According to r2SCAN meta-GGA, an O atom (bonded to 1 In and 2 Ga; 3.08 Å from the defect) at interstitial H (charge +1; as a hydroxyl; nearest metals In at 2.6 Å, In at 2.6 Å, In at 2.7 Å, Ga at 2.8 Å and Ga at 2.8 Å) in low-density non-crystalline InGaZnO4 (mass density 5.53 g/cm³) (remark: not checked against measurements; a learned potential made the glass; includes a lasting rearrangement of the glass; without the cell's charged background, about 0.2 eV higher per unit of positive charge; with the core hole its sign may differ) has an initial-state O 1s binding-energy shift (relative to its element's mean in the defect-free film) of 0.56 eV and an initial-state O 1s binding-energy shift (relative to the same atom without the defect) of -0.07 eV.

According to transition-state theory on r2SCAN+rVV10, tetrakis(dimethylamido)titanium adsorbed on a full inhibitor layer of bis(dimethylamino)dimethylsilane (bound by SiMe2(NMe2)2 + H* → SiC4H12N* + C2H7N; 2.1 per nm²) on OH-terminated amorphous SiO2 (4.1 OH nm⁻²) (1.45 nm² cell, gas at 10 Pa) (remark: not checked against measurements; one patch of a glass that a learned potential made; the slab has a lower form; with estimated vibrations) has a log10 of the equilibrium fractional coverage by the intact molecule, ignoring reactions (250 °C) of -8.9.